MoSnSi (space group P3₂12), (0001) biaxial strain, ε∥ = -3%, ε⊥ = 0 / DFT (PBEsol) / mean distance to the nearest neighbour 2.687 Å / shortest distance from Mo to its first shell of neighbours 2.674 Å / longest distance from Mo to its first shell of neighbours 2.797 Å
BiGaSeTe₂, 2D form, keeping the BiSbSeTe₂ lattice / DFT (PBE) / mean distance to the nearest neighbour 2.662 Å / height between the outermost atoms 8.684 Å / mean distance from the Ga site to its 6 nearest neighbours 3.069 Å
SrZn₅ (space group P6/mmm), keeping the CaZn₅ lattice / DFT (PBEsol) / mean distance to the nearest neighbour 2.655 Å / mean distance from the Sr site to its 18 nearest neighbours 3.260 Å
Hf₂ZrNbO₈ (space group Pmm2), under uniaxial strain of +1.5% in the [100] direction, other dimensions fixed / DFT (PBE) / mean distance to the nearest neighbour 2.068 Å / shortest distance from Nb to its first shell of neighbours 2.044 Å / longest distance from Nb to its first shell of neighbours 2.063 Å
GeBiSbTe4 (space group R3m), +1.6% uniaxial strain along [1-100], other dimensions held / rev-vdW-DF2 / mean distance to the nearest neighbour 3.027 Å / shortest distance from Ge to its first shell of neighbours 2.909 Å / longest distance from Ge to its first shell of neighbours 3.123 Å
ordered Hf₀.₇₅Ti₀.₂₅S₂, 2D form, under an in-plane biaxial strain of +2% / DFT (PBEsol) / mean distance to the nearest neighbour 2.494 Å / height between the outermost atoms 2.889 Å / shortest distance from Hf to its first shell of neighbours 2.517 Å / longest distance from Hf to its first shell of neighbours 2.557 Å
Na₂InScO₄ (space group P3̄m1), keeping the Cu₂InScO₄ lattice / DFT (PBEsol) / mean distance to the nearest neighbour 1.966 Å / mean distance from the Na site to its 2 nearest neighbours 1.921 Å
lead(II) titanate (space group Pm3̄m), keeping the PbZrO₃ lattice / DFT (PBEsol) / mean distance to the nearest neighbour 2.243 Å / mean distance from the Ti site to its 6 nearest neighbours 2.072 Å
GaSbSe₂Te, 2D form / DFT (PBEsol) / mean distance to the nearest neighbour 2.718 Å / height between the outermost atoms 6.718 Å / lattice constant a 3.935 Å / mean distance from the Ga site to its 6 nearest neighbours 2.752 Å
KLaHf2O6 (space group Fm-3m), on the lattice of KLaTi2O6 / DFT (PBEsol) / mean distance to the nearest neighbour 2.104 Å / mean distance from the Hf site to its 6 nearest neighbours 1.943 Å
Mo2SSe3, sheet, +4% uniaxial strain along a shortest lattice vector, other dimensions held / DFT (PBE) / mean distance to the nearest neighbour 2.479 Å / height between the outermost atoms 3.349 Å / shortest distance from S to its first shell of neighbours 2.407 Å / longest distance from S to its first shell of neighbours 2.444 Å
MoSn₂ (space group P6₂22), keeping the MoPb₂ lattice / DFT (LDA) / mean distance to the nearest neighbour 2.931 Å / mean distance from the Sn site to its 14 nearest neighbours 3.230 Å
Au2AlGaSe2Te2, sheet, on the lattice of In2AlGaSe2Te2 / DFT (PBEsol) / mean distance to the nearest neighbour 2.497 Å / height between the outermost atoms 5.300 Å / mean distance from the Au site to its 4 nearest neighbours 2.589 Å
Nb₂MoRu₉ (space group P4/mmm), (110) biaxial strain, ε∥ = -4.5%, ε⊥ = 0 / DFT (r2SCAN) / mean distance to the nearest neighbour 2.604 Å / shortest distance from Mo to its first shell of neighbours 2.604 Å / longest distance from Mo to its first shell of neighbours 2.727 Å
lanthanum lutetium oxide (space group P3m1) / DFT (PBE) (remark: doubtful) / mean distance to the nearest neighbour 2.279 Å / longest distance from La to its first shell of neighbours 2.690 Å
Ti₃Nb₂N₅ (space group R3̄m), +2.4% shear, axes [112̄0] and [0001] / DFT (LDA) / mean distance to the nearest neighbour 2.087 Å / shortest distance from Nb to its first shell of neighbours 2.155 Å / longest distance from Nb to its first shell of neighbours 2.198 Å
La3Ru4Fe4B6 (space group Fmm2), +3% shear strain between [010] and [100] / DFT (PBEsol) / mean distance to the nearest neighbour 2.222 Å / shortest distance from Ru to its first shell of neighbours 2.163 Å / longest distance from Ru to its first shell of neighbours 2.258 Å
ordered Al₀.₂₅In₀.₇₅As (space group P4̄3m), keeping the AlGa₃As₄ lattice / DFT (r2SCAN) / mean distance to the nearest neighbour 2.398 Å / mean distance from the In site to its 4 nearest neighbours 2.496 Å
Si3CGe2 (space group Imm2), +4.5% biaxial strain in the (001) plane, other dimensions held / DFT (PBEsol) / mean distance to the nearest neighbour 2.130 Å / shortest distance from C to its first shell of neighbours 1.941 Å / longest distance from C to its first shell of neighbours 2.136 Å
KSbO₂S (space group P4mm), +2.25% shear, axes [001] and [110] / DFT (PBE) / mean distance to the nearest neighbour 2.241 Å / shortest distance from K to its first shell of neighbours 2.773 Å / longest distance from K to its first shell of neighbours 2.809 Å
ordered In₀.₆₂₅Ga₀.₃₇₅N (space group P4̄), (001) biaxial strain, ε∥ = +1%, ε⊥ = 0 / DFT (PBE) / mean distance to the nearest neighbour 2.059 Å / shortest distance from In to its first shell of neighbours 2.177 Å / longest distance from In to its first shell of neighbours 2.203 Å
Mn₃FeSi₄ (space group R3), +3% shear, axes [11̄00] and [112̄0] / DFT (PBEsol) / mean distance to the nearest neighbour 2.258 Å / shortest distance from Si to its first shell of neighbours 2.243 Å / longest distance from Si to its first shell of neighbours 2.807 Å
Ni3Al2Sb2 (space group Cm), +2.4% shear strain between [001] and [010] / DFT (PBE) / mean distance to the nearest neighbour 2.496 Å / shortest distance from Al to its first shell of neighbours 2.458 Å / longest distance from Al to its first shell of neighbours 3.185 Å
arsenious sulfide, 2D form / DFT (PBE) / mean distance to the nearest neighbour 2.321 Å / height between the outermost atoms 6.151 Å / lattice constant a 3.583 Å / lattice constant b 9.183 Å / mean distance from the S site to its first shell of neighbours 2.509 Å